Calculated properties

1. K3Be4(P3O10)(PO4)2 [#18]: HSE06, on the structure from r2SCAN+rVV10 high-frequency dielectric constant (HSE06) 2.20
2. BaPdH2 [#127]: r2SCAN meta-GGA enthalpy of formation -0.58 eV atom⁻¹